Sn4SeTe7 [Cm]
functional: rev-vdW-DF2
electronic DOS in a window of about ±0.4 eV centered on the Fermi energy: 0.457 states/eV per atom